formula & system & theory & remark & result \\
\hline
dissociation of adsorbed SiO into adsorbed O and Si on Mo(111) & - & harmonic transition-state theory on rev-vdW-DF2 & this method missed its lab check on barriers & 200 °C forward rate constant, log10(k/s⁻¹) 8.1; 300 °C forward rate constant, log10(k/s⁻¹) 8.9; 400 °C forward rate constant, log10(k/s⁻¹) 9.5; lg(k$_{rev}$/s⁻¹) at 300 °C, site-normalised, unit coverages 5.5; reactive sticking coefficient at 300 °C (log10) 0.0 \\
interstitial H in amorphous InGaZnO$_4$ (cooling rate of 270 × 10¹² K/s) & Fermi level at the conduction band edge, relative to ½H$_2$ & HSE06 (relaxed in HSE06) & a learned potential made the glass; not checked against measurements & std. dev. of formation energy over sites, q = +1 0.25 eV; standard deviation of E$_{form}$ across sites for q = -1 (only the hydride included at q = -1) 0.35 eV \\
gas-phase reaction SiH3(NsBu2) + HF → SiH3F + HNsBu2 & - & CCSD(T)//PBE0-D3(BJ) & not checked against measurements; the barrier from the reactants' complex may be much higher & single-step enthalpy barrier at 298 K from separated reactants 12.4 kJ/mol \\
wurtzite GaN & Li substituting for Ga, charge 0, spin 1, about Cs symmetry, nucleus: Li with 4 N at 1.91 to 2.33 Å, part of the defect, 2.25 Å from the atom with the most spin & r²SCAN on HSE06 geometries & - & isotropic HFCC of ⁷Li -8.91 MHz; axial component b of the ⁷Li hyperfine tensor (A∥ = A$_{iso}$ + 2b) -1.13 MHz; C$_Q$(⁷Li) 0.39 MHz; Voronoi spin population of the atom 0.044 electrons \\